Calculated properties

With r²SCAN, we obtain for ordered Sr0.5Ca0.5O (#166) a mass density of 4.30 g/cm³, an E_compound − E_competing phases of 28 meV per atom and an E_coh per atom of 5.46 eV/atom. With r2SCAN+rVV10, we obtain for HfCu2Se3 (#12) a mass density of 7.36 g/cm³, an E_compound − E_competing phases of -2 meV per atom and an E_coh per atom of 4.69 eV/atom. Calculations on Hf6InN3 (#11) with GGA-PBEsol yield a mass density of 13.04 g/cm³, an E_compound − E_competing phases of 71 meV per atom and a total DOS at the Fermi energy of 0.53 per eV per atom. Calculations on In5CdO8 (#216) with r²SCAN yield a mass density of 6.88 g/cm³, an E_compound − E_competing phases of 54 meV per atom, an E_coh per atom of 4.25 eV/atom and a total DOS at the Fermi energy of 0.08 per eV per atom. As measured, VN (Fm-3m) has a density of 6.13 g/cm³ (face-centred cubic) and a cohesive energy of 293 kcal/mol. With r²SCAN, we obtain for rock-salt vanadium nitride (#225) a mass density of 6.05 g/cm³, an E_coh per atom of 5.95 eV/atom and a total DOS at the Fermi energy of 0.801 per eV per atom. In the lab, HgTe (F-43m) shows a density of 8.079 g/cm³ (single crystal, 290 K) and a cohesive energy of 71.7 kcal/mol. Calculations on coloradoite (mercury telluride) with r2SCAN+rVV10 yield a mass density of 7.84 g/cm³, an E_coh per atom of 1.78 eV/atom and a total DOS at the Fermi energy of 0.005 per eV per atom. With r²SCAN, we obtain for In4SiO8 (#12) a mass density of 6.06 g/cm³, an E_compound − E_competing phases of 237 meV per atom and an E_coh per atom of 4.74 eV/atom. With r²SCAN, we obtain for Cd2RhY (#63) a mass density of 8.19 g/cm³, an E_compound − E_competing phases of 8 meV per atom, an E_coh per atom of 3.43 eV/atom and a total DOS at the Fermi energy of 0.54 per eV per atom. With GGA-PBEsol, we obtain for Pt5RbGe2 (#123) a mass density of 12.02 g/cm³, an E_compound − E_competing phases of 163 meV per atom and a total DOS at the Fermi energy of 0.77 per eV per atom. Calculations on InKTe2 (#140) with r2SCAN+rVV10 yield a mass density of 4.98 g/cm³, an E_compound − E_competing phases of -91 meV per atom and an E_coh per atom of 3.01 eV/atom. With r²SCAN, we obtain for Cu13Ge2 (#2) a mass density of 8.99 g/cm³, an E_compound − E_competing phases of 23 meV per atom, an E_coh per atom of 3.87 eV/atom and a total DOS at the Fermi energy of 0.26 per eV per atom. With r²SCAN, we obtain for Pd4YCa3 (#123) a mass density of 6.10 g/cm³, an E_compound − E_competing phases of 2 meV per atom, an E_coh per atom of 4.08 eV/atom and a total DOS at the Fermi energy of 0.33 per eV per atom. With r2SCAN+rVV10, we obtain for ZrPtAl (P-62m) a mass density of 9.85 g/cm³, an E_compound − E_competing phases of -70 meV per atom, an E_coh per atom of 6.41 eV/atom and a total DOS at the Fermi energy of 0.64 per eV per atom. Calculations on La3OsO7 (Cmcm) with r²SCAN yield a mass density of 7.43 g/cm³, an E_compound − E_competing phases of -12 meV per atom and an E_coh per atom of 6.61 eV/atom. Calculations on Y2OS2 (#14) with r2SCAN+D4 yield a mass density of 4.47 g/cm³ and an E_compound − E_competing phases of 4 meV per atom. Experiment gives NaAlO2 (R-3m) a density of 3.61 g/cm³ (α-NaFeO2 type, high-pressure form, synthesised at 110 kbar and 900 C). Calculations on α-sodium aluminate with r2SCAN+rVV10 yield a mass density of 3.65 g/cm³, an E_compound − E_competing phases of 5 meV per atom and an E_coh per atom of 5.48 eV/atom.